| formula | symmetry | theory | remark | BSE absorption cross-section at the first S K-edge peak [Mb] |
|---|---|---|---|---|
| CuAlSeS | #24 | the Bethe-Salpeter equation for an X-ray absorption spectrum (on r²SCAN's bands) | - | 0.26 |
| KAg3S2 | #227 | the Bethe-Salpeter equation for an X-ray absorption spectrum (on r²SCAN's bands) | - | 0.32 |
| La5O2NS4 | #12 | the Bethe-Salpeter equation for an X-ray absorption spectrum (on r²SCAN's bands) | at one of S's 4 sites | 0.21 |
| KNdGeS4 | #4 | the Bethe-Salpeter equation for an X-ray absorption spectrum (on r²SCAN's bands) | at one of S's 4 sites | 0.21 |
| spinel Tm2CdS4 | - | the Bethe-Salpeter equation for an X-ray absorption spectrum (on r²SCAN's bands) | - | 0.22 |
| ordered CdTe0.2S0.8 | #119 | the Bethe-Salpeter equation for an X-ray absorption spectrum (on r²SCAN's bands) | at one of S's 2 sites | 0.30 |
| AgAlSeS | #9 | the Bethe-Salpeter equation for an X-ray absorption spectrum (on r²SCAN's bands) | - | 0.30 |
| CsSnS3 | #2 | the Bethe-Salpeter equation for an X-ray absorption spectrum (on r²SCAN's bands) | at one of S's 3 sites | 0.49 |
| orthorhombic PdS2 | - | the Bethe-Salpeter equation for an X-ray absorption spectrum (on r²SCAN's bands) | - | 0.54 |
| Au2GaBS4 | #82 | the Bethe-Salpeter equation for an X-ray absorption spectrum (on r²SCAN's bands) | - | 0.28 |
| K2AgNbS4 | #70 | the Bethe-Salpeter equation for an X-ray absorption spectrum (on r²SCAN's bands) | - | 0.28 |